Computed values

When Fe_i in monoclinic HfO2 (charge 0, spin 1, about C1 symmetry, nucleus: Hf with 7 O at 2.10 to 2.24 Å and 1 Fe at 2.73 Å, 2.73 Å from the atom with the most spin) is calculated with HSE06 hybrid DFT (remark: hardly checked against measurements for such a metal; the orbital term is left out, and may be large; the isotropic part lacks core polarization), the hafnium-177 hyperfine interaction tensor eigenvalue closest to zero is -0.13 MHz, the ¹⁷⁷Hf A-tensor eigenvalue of intermediate magnitude is 1.71 MHz and the ¹⁷⁷Hf principal hyperfine coupling constant (largest in magnitude) is -6.84 MHz. When a free-standing fluorite (Fm-3m) CeO2(100) slab with 3 cation layers (clean surface) is calculated with r2SCAN+rVV10 (remark: not checked against measurements), the average bond length of 2-fold coordinated surface O is 2.16 Å, the average net atomic charge (Bader) of surface oxygen with 2 cation neighbors is -1.12 e, the average bond length of 4-fold coordinated surface O is 2.37 Å and the average net atomic charge (Bader) of surface oxygen with 4 cation neighbors is -1.21 e. We ran r2SCAN on r2SCAN+rVV10 geometries on a C atom (bonded to 3 C and Ru; one of 2 alike) of gaseous tricarbonyl(2,3-dimethylbutadiene)ruthenium (Ru(dmbd)(CO)3) (free molecule) and found that its ground-state Bader charge of C is -0.03 e and its atoms-in-molecules (AIM) charge on C with the core vacancy present and its charge counted is -1.20 e. We ran r2SCAN meta-GGA on an O atom (bonded to 2 Ga and 2 Zn at 1.84 to 2.11 Å) in amorphous InGaZnO4 (cooled at 270 K/ps) (defect-free, quenched sample 2) (remark: such values missed their lab check; a learned potential made the glass; the sign means little, as η is near 1) and found that its ¹⁷O quadrupole coupling constant (C_Q) is -2.49 MHz and its asymmetry parameter of the nuclear quadrupole interaction is 0.91. When the aqueous cleavage of the Si-O bond of Si(OH)2-O in the ring Si(OH)2O(Si(OH)2O)2 (a cluster model of strained SiO2) by HF2⁻ (3 extra explicit H2O, [etchant] = 1 M, associative pathway) is calculated with PBE0-D3(BJ)/SMD//B3LYP-D4 (remark: this method missed its lab check), the overall free-energy barrier ΔG‡ (25 °C, largest climb from the reactants or any earlier minimum) is 53.9 kJ mol⁻¹ and the common logarithm of the transition-state theory (TST) rate per bond per second in 1 molar etchant at 25 °C is 3.4. We ran r2SCAN+rVV10 on SiMe3(OEt) adsorbed on bare α-MoO3(010) (molecular adsorption, coverage 0.77 nm⁻²) (remark: the gap nearly closes, so it's sensitive to the cell and method; at best metastable, as a reacted form is lower in r2SCAN+rVV10) and found that its E_def(surface) is 0.01 eV, its adsorbate deformation energy is 0.01 eV, its interaction energy of the strained adsorbate and surface in the distortion/interaction analysis is -0.42 eV and its change in nonlocal dispersion energy on adsorption is -0.35 eV. We ran r2SCAN with HSE06 band edges on H_As in zinc-blende GaAs (using elemental reference phases for the atomic chemical potentials) (remark: not checked against measurements) and found that its defect formation enthalpy with the Fermi energy at midgap is 3.35 eV and its ground-state defect charge for EF − EV = Eg/2 is 0.00 e. We ran transition-state theory on r2SCAN+rVV10 on the reaction P-O + HCl → P-Cl + H-O of one molecule with one P-O bond in phosphosilicate glass with one P to eight Si (modelled as Si32P4O74) (at one 1.57 Å bond picked as typical, with the attacked P bonded to 4 O, and the leaving O to 1 P and 1 Si at an angle of 122° to the bond) (remark: not checked against measurements; the glass is a bond-switching model; no tunnelling or back reaction) and found that its log₁₀ A (pre-exponential factor A in s⁻¹, with zero-point correction, 25 °C) is 11.2, its log₁₀ of the elementary-step rate constant in s⁻¹ once the molecule has reached the bond, at 400 °C is -8.1, its log10 of the rate in s⁻¹, normalized per bond, at the equilibrium gas loading for 1 bar and 400 °C is -11.4, its log₁₀ A (pre-exponential factor A in s⁻¹, with zero-point correction, 400 °C) is 11.5, its log₁₀ of the elementary-step rate constant in s⁻¹ once the molecule has reached the bond, at 900 °C is 0.4 and its log10 of the rate in s⁻¹, normalized per bond, at the equilibrium gas loading for 1 bar and 900 °C is -4.2. When an O atom (bonded to 3 In and 1 Zn; 3.30 Å from the defect) at interstitial H (charge -1; as H on metal; nearest metals In at 1.8 Å, In at 2.0 Å, In at 2.4 Å, In at 3.2 Å and In at 3.6 Å) in amorphous In-Ga-Zn oxide (In:Ga:Zn = 4:1:1) is calculated with r2SCAN meta-GGA (remark: not checked against measurements; a learned potential made the glass; the structure isn't a minimum in HSE06; usually not the lowest form at this charge; includes a lasting rearrangement of the glass; without the cell's charged background, about 0.2 eV higher per unit of positive charge; with the core hole its sign may differ), the O 1s binding energy shift in the initial-state approximation, relative to the O mean in the pristine film is 0.46 eV and the initial-state ΔBE(O 1s) vs. the same atom without the defect is 0.06 eV. When the SiClCH3* → CH3* + SiCl* reaction on nickel-terminated δ-Ni2Si(100) (axes b < a < c) is calculated with harmonic transition-state theory on RPBE//rev-vdW-DF2, the log10 of the forward rate coefficient in s⁻¹ at 200 °C is 5.0, the log10 of the forward rate coefficient in s⁻¹ at 300 °C is 6.4, the log10 of the forward rate coefficient in s⁻¹ at 400 °C is 7.3 and the log10(k_rev/s⁻¹) at 300 °C, per site at unit coverages is 8.3. We ran r2SCAN ΔSCF on r2SCAN+rVV10 geometries on an F atom (bonded to 2 Rh of the surface) of reacted NF3 (split into N (on Rh) and 3 × F (on Rh)) on bare Rh(111) (coverage 1.01 per nm²) (remark: its lab check passed, but had no case like this; other products may be lower) and found that its fluorine 1s electron binding energy below the Fermi level after calibration against a single experimental peak is 682.43 eV. We ran r2SCAN-D4//ωB97X-D3(BJ) on the gas-phase dissociative ionization e⁻ + CuCp(py) → CuCp⁺ + pyridine + 2 e⁻ (py: pyridine) (remark: not checked against measurements) and found that its Eth (thermochemical, 0 K) is 9.31 eV.